Simulation summary

dried non-crystalline SiO2 featuring exposed, strained Si sites and free OH groups at an areal density of 1.4 nm⁻², reaction O-H* + PH3 → O-PH2* + H2, 1.45 nm² supercell by optB88-vdW//r2SCAN+rVV10 (remark: r2SCAN+rVV10 missed its lab check on barriers; one patch of a glass that a learned potential made; other bonds change too; the slab has a lower form) -> activation barrier (from the adsorbed state) 3.09 eV, transition-state energy (relative to the separated reactants) 2.42 eV
SiO2 on Si0.75Ge0.25(110) strained to Si, Si dangling bond (backed by three Si, a centre of the Pb family) near the interface, 0.9 Å into the Si0.75Ge0.25 from interface 1, total charge 0, reaction: Si• + HCl → Si-Cl + H by r2SCAN (remark: one path at one site in one model; the released atom ends up bonded, not free; not checked against measurements) -> forward barrier 0.18 eV
isolated system of one neutral phosphorus atom and one neutral technetium atom, lowest-energy electronic solution found by scalar-relativistic r2SCAN -> highest occupied orbital energy (1.8 Å apart) -3.87 eV, highest occupied orbital energy (2 Å apart) -4.14 eV
the aqueous oxidation of the Ge-H bond of GeH(SiH3)F-H (a cluster model of SiGe) by H2O2, 3 further explicit waters, etchant at 1 mol/L, multistep oxidation by LC-ωPBE-D3(BJ)/SMD//B3LYP-D4 (remark: this method missed its lab check; ωB97M-V's barriers for Ge and SiGe are far above those from measured etch rates) -> Gibbs energy barrier at 25 °C (largest rise from the reactants or any minimum reached first) 161.4 kJ/mol, log10 of the Eyring rate per bond in s⁻¹ (25 °C, 1 mol/L of etchant) -15.5
Ca/Nb co-doped tetragonal HfO2 (P42/nmc) with 3.12% Ca and 6.25% Nb on the cation sites, zero stress, one Hf29Nb2CaO64 special quasirandom structure (SQS) by HSE06 (remark: the same calculation in r2SCAN+rVV10 missed its lab check; the tetragonal cell is distorted, and is tetragonal only on average) -> mean static permittivity (at fixed strain) 28.8, lowest principal static permittivity (at fixed strain) 21.6, middle principal static permittivity (at fixed strain) 31.1, highest principal static permittivity (at fixed strain) 33.8
isolated system of one neutral technetium atom and one neutral thallium atom, zero of energy at infinitely separated atoms, lowest electronic state obtained by scalar-relativistic LDA (remark: not checked against measurements; lacks spin-orbit coupling, which matters here) -> interaction energy (1.1 Å apart) 179.7 eV, interaction energy (1.2 Å apart) 117.3 eV, interaction energy (1.3 Å apart) 77.01 eV, interaction energy (1.4 Å apart) 50.59 eV, interaction energy (1.5 Å apart) 33.16 eV, interaction energy (1.6 Å apart) 21.28 eV
(001)-oriented ferroelectric BaTiO3 film (P4mm) sandwiched between short-circuited TiC(001) electrodes, 16 cation planes thick, ending in TiO2 below and BaO above, rock-salt TiC strained to fit the film, abrupt single-domain model, polarized away from the top interface by r2SCAN+rVV10 (remark: not checked against measurements; the electrode is strained by up to 8.2%; carriers spilled into the film in r2SCAN+rVV10, so barriers and fields reflect a pinned band edge, not the interface) -> out-of-plane polarization in the film's middle as a share of the bulk's 98 %
reaction Ir(EtCp)(cod)(g) + 27/8 HCHO(g) → Ir(s) + 21/8 cyclo[C(CHCH3)CHCHCHCH](g) + 27/8 H2O(g), cod: 1,5-cyclooctadiene by RPBE//rev-vdW-DF2 (remark: this method missed its lab check, putting depositions too far uphill) -> electronic reaction energy -1.97 eV, reaction free energy with each gas at 1 bar (200 °C) -3.49 eV, reaction free energy with each gas at 1 bar (300 °C) -3.81 eV, reaction free energy with each gas at 1 bar (400 °C) -4.13 eV
gas-phase reaction HfCpCl3 + Si(OH)(NH2)3 → Hf(OSi(NH2)3)CpCl2 + HCl, second reactant: a molecular model of a silanol on nitride; surface modeled: silicon nitride by transition-state theory with Eckart tunneling on PW6B95-D3(BJ)//ωB97X-D3(BJ) (remark: not checked against measurements; another of the model's groups binds in the highest saddle, which may lie too low; overstated, as the saddle lies below the reactants) -> log10 of the rate constant in cm³ molecule⁻¹ s⁻¹ (100 °C, high-pressure limit) -13.2, log10 of the rate constant in cm³ molecule⁻¹ s⁻¹ (200 °C, high-pressure limit) -14.2, log10 of the rate constant in cm³ molecule⁻¹ s⁻¹ (300 °C, high-pressure limit) -14.8, log10 of the rate constant in cm³ molecule⁻¹ s⁻¹ (400 °C, high-pressure limit) -15.3
elementary step Ti(HCl)(NH)Cl* → Ti(NH)Cl* + HCl* on TiN(100) with mixed N/Ti termination by optB88-vdW//rev-vdW-DF2 (remark: the same calculation in rev-vdW-DF2 missed its lab check; freeing the products takes more than this barrier; a reactant or product has no intact minimum) -> activation barrier from the adsorbed reactant 0.03 eV
an isolated pair of neutral In and Ba atoms, lowest electronic state found, classical scattering by the repulsive part of the potential, by centre-of-mass energy by scalar-relativistic ωB97M-V (remark: not checked against measurements) -> momentum-transfer cross section (at 100 eV) 5.94 Å², momentum-transfer cross section (at 300 eV) 3.72 Å², momentum-transfer cross section (at 1000 eV) 2.10 Å², momentum-transfer cross section (at 3000 eV) 1.13 Å²
amorphous mixed oxide of indium, gallium and zinc in the atomic proportions 5:1:6, O atom (bonded to 3 In; to 4 In without the defect; 2.79 Å from the defect) at interstitial H (charge +1; as a hydroxyl; nearest metals Zn at 2.6 Å, In at 2.7 Å, In at 2.7 Å, In at 2.9 Å and Zn at 2.9 Å) by HSE06 on r2SCAN geometries (remark: such values missed their lab check; a learned potential made the glass) -> quadrupole coupling C_Q of ¹⁷O 5.04 MHz
wurtzite GaN with Li on 2.08% of the cation sites and Ti on 4.17% of the cation sites, stress-free, one quasi-random Ga45Ti2LiN48 cell by HSE06 (remark: not checked against measurements) -> longitudinal sound speed along c at open circuit 8.00 km/s
amorphous In-Zn mixed oxide with a molar In-to-Zn ratio of 1:3, Zn atom (bonded to 4 O at 1.88 to 2.02 Å), defect-free quenched configuration #1 by r2SCAN (remark: such values missed their lab check; a learned potential made the glass) -> quadrupole coupling C_Q of ⁶⁷Zn -15.2 MHz, field-gradient asymmetry η 0.39
NH3 on Ni-terminated delta-Ni2Si(100) (axes b < a < c) by rev-vdW-DF2 -> shortest bond from adsorbate N to surface Ni 2.00 Å, N-H bond length within the adsorbate 1.02 Å
Mo(110)-(2×1)-O (θ = 1/2, 3-fold hollow sites), surface Mo atom (bonded to O and 10 Mo, and to O of the adsorbate; 1.1 Å below the adsorbate-free surface's top heavy atom) beside intact adsorbed HCOOH, coverage 0.89 × 10¹⁴ cm⁻² by RPBE ΔSCF on r2SCAN+rVV10 geometries (remark: at best metastable, as a reacted form is lower) -> core-level Mo 3d5/2 binding energy (from the Fermi level, calibrated to one measured line) 228.13 eV, core-level Mo 3d5/2 binding-energy shift (relative to the substrate's own line) 0.23 eV
InGaZnO4 in the amorphous phase, O atom (bonded to 2 In and 1 Ga; 2.39 Å from the defect) at an O vacancy holding one H (charge -1; as H on metal; the missing O was bonded to 2 Ga and 1 Zn; nearest metals Zn at 1.6 Å, Ga at 1.8 Å, Ga at 1.9 Å, Zn at 3.2 Å and In at 3.3 Å) by r2SCAN (remark: such values missed their lab check; a learned potential made the glass; it may ionize in a larger cell; metals trap two of the electrons, and in HSE06 such forms are almost never as stable as charge +1) -> quadrupole coupling C_Q of ¹⁷O 6.28 MHz, field-gradient asymmetry η 0.07
Ti on W's site beside a vacancy of S in free-standing monolayer 2H-WS2 by rev-vdW-DF2 (remark: depends on the cell's size; such values missed their lab check) -> transition level above valence band (+1/0) -0.23 eV, transition level below conduction band (+1/0) 2.10 eV, transition level relative to the vacuum level (+1/0) -6.16 eV
a-Al2O3 (7.2 OH/nm²), O atom (bonded to H and C; accepting an H bond from O, donating an H bond to O) of intact adsorbed tBuCOOH, coverage 0.90 × 10¹⁴ cm⁻² by HSE06 ΔSCF on r2SCAN+rVV10 geometries (remark: not checked against measurements; one small patch, and a learned potential made the glass; the surface is metastable, as it has a lower form) -> core-level O 1s binding-energy shift (relative to O bonded to H and C in gaseous tBuCOOH) -0.66 eV
bare W(110), Si atom (bonded to N and 3 C; one of 2 alike) of intact adsorbed SiMe3(NHSiMe3), coverage 0.88 per nm² by r2SCAN ΔSCF on r2SCAN+rVV10 geometries (remark: its lab check passed, but had no case like this; at best metastable, as a reacted form is lower) -> core-level Si 2p3/2 binding energy (from the Fermi level, calibrated to one measured line) 101.18 eV
the product complex of the gas-phase silylation WBr5 + Si2H6 → W(SiH3)Br4 + SiH3Br, doublet by PBE0-D3(BJ)//ωB97X-D3(BJ) (remark: not checked against measurements; strong spin-orbit coupling is left out) -> enthalpy at 298 K relative to the separated reactants -46.8 kJ/mol
solid Ga2(C2H4S2)2(Me)2 (C2H4S2 has SMILES [S-]CC[S-]), molecular crystal, space group P-1, Z = 1 in the primitive cell by rev-vdW-DF2 -> density 1.994 g/cm³, lowest optical phonon wavenumber at Γ 48 cm-1
amorphous mixed oxide of indium, gallium and zinc in the atomic proportions 2:1:2, Zn atom (bonded to 5 O at 1.93 to 2.23 Å), defect-free quenched configuration #3 by HSE06 on r2SCAN geometries (remark: such values missed their lab check; a learned potential made the glass) -> quadrupole coupling C_Q of ⁶⁷Zn 35.6 MHz
PdTl2 (I4/mcm), r2SCAN structure by LAK -> product ρλ of resistivity and mean free path (constant mean free path, along a) 14.2 ×10⁻¹⁶ Ω m², product ρλ of resistivity and mean free path (constant mean free path, along c) 17.8 ×10⁻¹⁶ Ω m², product ρλ of resistivity and mean free path (constant mean free path, from the conductivity's mean over directions) 15.2 ×10⁻¹⁶ Ω m²